First-principles data

| Compound | Symmetry | Case | Functional | Remark | Result |
|---|---|---|---|---|---|
| α-CsPbCl₃ | - | - | PET-MAD-S 1.6+D3(BJ) (machine-learned potential) | - | ΔEf -1.83 eV atom⁻¹ |
| TiIrO₄ | P2₁/c, no. 14 | -1% uniaxial strain along [001] | PET-OMat-S (machine-learned potential) | - | average volume per atom 10.9 Å^3/atom |
| ordered Hf₀.₅Ti₀.₅O₂ | P2₁/m, no. 11 | -1.2% biaxial strain in the (010) plane | PBE | - | maximum first-shell bond length around titanium 1.974 angstrom; lattice strain Δd/d0 of the (010) planes 0.667 % |
| AlPt₂ | I4/mmm, no. 139 | - | r²SCAN | doubtful | average electron speed at the Fermi level 8.636 10⁵ m/s |